Computed values

Compound, Case, Functional, Remark, "Arrhenius activation energy Ea with the adsorbed state as initial state, T = 250 °C [eV]", "lg(A/s⁻¹) for the forward reaction of the adsorbed reactant, T = 250 °C", "lg(k/s⁻¹) for the reaction starting from the adsorbed state, 250 °C", log10 of the reverse rate constant in s⁻¹ at 250 °C, log10 of the reactive sticking coefficient at 250 °C
amorphous SiO₂ surface bearing 4.1 OH groups per nm², "reaction [C2HN3]H* + RuO4 → [C2HN3]ORuO2(OH)* at a full inhibitor layer of 1,2,4-triazole (bound by triazole + OH* → C2H2N3* + H2O; 3.4 per nm²), less one molecule per cell,, 1.45 nm² cell, gas at 10 Pa", transition-state theory on r2SCAN+rVV10, "not checked against measurements; from a constrained structure, not a true saddle; one patch of a glass that a learned potential made; the slab has a lower form; with estimated vibrations", 0.94, 11.2, 2.1, -9.7, -9.2